Simulation summary

| Formula | System | Method | Remark | Result |
|---|---|---|---|---|
| shorted metal-ferroelectric-metal structure of Pca2_1 HfO2(001) with W(110) as top and bottom electrodes | 8 cation planes thick, bcc W strained to fit the film, abrupt single-domain model, polarization counted from cubic fluorite, with 1 O added for each outermost cation at its top interface | LDA on r2SCAN+rVV10 geometries | not checked against measurements | shift in the average of the top and bottom electron barriers on switching the polarization from down to up -0.38 eV; areal energy difference ΔE/A (polarised up minus polarised down) -0.02 J/m2 |
| a shorted capacitor of polar (Pca21) HfO2 (001) between Ti-ended TiN(111) electrodes | 8 cation planes thick, rock-salt TiN strained to fit the film, abrupt single-domain model, polarization counted from cubic fluorite, with 1/2 O removed and 1/2 N added for each outermost cation at its top interface | r2SCAN+rVV10 | not checked against measurements; a band edge is near the Fermi level in r2SCAN+rVV10, so carriers may spill into the film; electrons in the film probably pin an interface's barrier | shift in the average of the top and bottom electron barriers on switching the polarization from down to up -0.76 eV |
| a shorted capacitor of polar (Pca21) Hf0.5Zr0.5O2 (111) between Pt(111) electrodes | 6 cation planes thick, ordered alloy, fcc Pt strained to fit the film, abrupt single-domain model, polarization counted from cubic fluorite, with Y in place of all the outermost cations and 1/2 O removed for each outermost cation at its top interface | RPBE on r2SCAN+rVV10 geometries | not checked against measurements; an electrode reconstructed | shift in the average of the top and bottom electron barriers on switching the polarization from down to up -0.33 eV; areal energy difference ΔE/A (polarised up minus polarised down) -0.15 J/m2 |
| short-circuited TiN(111)/Hf0.5Zr0.5O2(001)/TiN(111) capacitor with a polar Pca2_1 film and Ti-terminated electrodes | 8 cation planes thick, ordered alloy, rock-salt TiN strained to fit the film, abrupt single-domain model, polarization counted from cubic fluorite, with 1/2 O removed and 1/2 N added for each outermost cation at its top interface | TASK on r2SCAN+rVV10 geometries | not checked against measurements | shift in the average of the top and bottom electron barriers on switching the polarization from down to up 0.04 eV |
| short-circuited Rh(111)/Hf0.5Zr0.5O2(111)/Rh(111) capacitor with the film in the ferroelectric Pca2_1 phase | 6 cation planes thick, ordered alloy, fcc Rh strained to fit the film, abrupt single-domain model, polarization counted from cubic fluorite, with 1 O added for each outermost cation at its top interface | LDA on r2SCAN+rVV10 geometries | not checked against measurements | shift in the average of the top and bottom electron barriers on switching the polarization from down to up 0.08 eV; areal energy difference ΔE/A (polarised up minus polarised down) -0.47 J/m2 |
| shorted parallel-plate capacitor made of (0001)-oriented WZ Al0.67Sc0.33N and (111)-oriented, titanium-terminated TiN electrodes | 8 cation planes thick, ordered alloy with zigzag chains of the rarer cation, rock-salt TiN strained to fit the film, single domain, with 1/3 O added for each outermost cation at its top interface | r2SCAN+rVV10 | not checked against measurements; the electrode is strained by up to 5.6%; an interface reacted; sensitive to spin; carriers spilled into the film in r2SCAN+rVV10, so barriers and fields reflect a pinned band edge, not the interface | shift in the average of the top and bottom electron barriers on switching the polarization from down to up 0.33 eV |
| a shorted capacitor of wurtzite Al0.67Sc0.33N (0001) between Pt(111) electrodes | 8 cation planes thick, ordered alloy with zigzag chains of the rarer cation, fcc Pt strained to fit the film, single domain, with In in place of all the outermost cations at its top interface | PBEsol on r2SCAN+rVV10 geometries | not checked against measurements; a band edge is near the Fermi level in r2SCAN+rVV10, so carriers may spill into the film; an interface reacted | shift in the average of the top and bottom electron barriers on switching the polarization from down to up 0.38 eV |
| short-circuited TaN(111)/Hf0.5Zr0.5O2(001)/TaN(111) capacitor with a polar Pca2_1 film and Ta-terminated electrodes | 8 cation planes thick, ordered alloy, rock-salt TaN strained to fit the film, abrupt single-domain model, polarization counted from cubic fluorite, with 1/2 O removed for each outermost cation at its top interface | r2SCAN+rVV10 | not checked against measurements; an electrode reconstructed | shift in the average of the top and bottom electron barriers on switching the polarization from down to up -0.79 eV; areal energy difference ΔE/A (polarised up minus polarised down) 0.14 J/m2; top-electrode voltage needed to cancel the built-in energy bias between the two polarities, to first order -0.13 V |
| short-circuited Mo(110)/wurtzite Al0.67Sc0.33N(0001)/Mo(110) capacitor | 8 cation planes thick, ordered alloy with zigzag chains of the rarer cation, bcc Mo strained to fit the film, abrupt single-domain model, with 1/3 N removed and 1/3 O added for each outermost cation at its top interface | PBEsol on r2SCAN+rVV10 geometries | not checked against measurements | shift in the average of the top and bottom electron barriers on switching the polarization from down to up -0.29 eV; areal energy difference ΔE/A (polarised up minus polarised down) -0.29 J/m2 |